Computed values

At the harmonic transition-state theory on rev-vdW-DF2 level, the reaction cyclo[C(CHCH2)CHCHCHCH]* → cyclo[C(CHCH)CHCHCHCH]* + H* on Ni/Si-terminated NiSi(010) (axes b < a < c) (remark: this method missed its lab check on barriers) shows a decadic logarithm of the forward rate coefficient in s⁻¹ at 200 °C of -3.6, a decadic logarithm of the forward rate coefficient in s⁻¹ at 300 °C of -0.7, a decadic logarithm of the forward rate coefficient in s⁻¹ at 400 °C of 1.3 and a log₁₀(k_−1/s⁻¹), reverse step, per site with θ = 1 for each reacting adsorbate, T = 300 °C of 3.5.
At the harmonic transition-state theory on rev-vdW-DF2 level, the elementary step SiH$_2$OCH(CH$_3$)$_2$* → SiHOCH(CH$_3$)$_2$* + H* at the Si/Ti-terminated (0001) surface of Ti$_5$Si$_3$ (remark: this method missed its lab check on barriers; the program warned about an electronic state; the barrier may be too low, as DFT didn't follow the whole path) shows a decadic logarithm of the forward rate coefficient in s⁻¹ at 200 °C of 6.7, a decadic logarithm of the forward rate coefficient in s⁻¹ at 300 °C of 7.8, a decadic logarithm of the forward rate coefficient in s⁻¹ at 400 °C of 8.6 and a log₁₀(k_−1/s⁻¹), reverse step, per site with θ = 1 for each reacting adsorbate, T = 300 °C of 0.8.
According to harmonic transition-state theory on r2SCAN+rVV10//rev-vdW-DF2, (CH$_3$)$_3$CNH$_2$* dissociation to CH$_3$C(CH$_2$)(CH$_3$)NH$_2$* and H* on Rh(111) with 1.9 preadsorbed methylcyclopentadienyl groups per nm² (surface cell area 1.57 nm²) (remark: the same calculation in rev-vdW-DF2 missed its lab check on clean surfaces' barriers; the slab's lower magnetic state isn't used; may be too fast, as any rise to the separated fragments isn't counted) has a decadic logarithm of the forward rate coefficient in s⁻¹ at 200 °C of 5.3, a decadic logarithm of the forward rate coefficient in s⁻¹ at 300 °C of 6.5 and a decadic logarithm of the forward rate coefficient in s⁻¹ at 400 °C of 7.4.
According to harmonic transition-state theory on rev-vdW-DF2, the reaction Co(CO)3(NO)* → Co(CO)2(NO)* + CO* on Co/Si-terminated CoSi2(110) (remark: this method missed its lab check on barriers; a bond is so stretched that an adsorbate may be little more than its pieces; a ligand is bound by another atom than usual; the barrier may be far too high, as the path may not begin at the reactant's lowest pose; it probably has a faster way to split; the saddle is mainly another motion than the bond's breaking) has a decadic logarithm of the forward rate coefficient in s⁻¹ at 200 °C of 7.1, a decadic logarithm of the forward rate coefficient in s⁻¹ at 300 °C of 8.2 and a decadic logarithm of the forward rate coefficient in s⁻¹ at 400 °C of 8.9.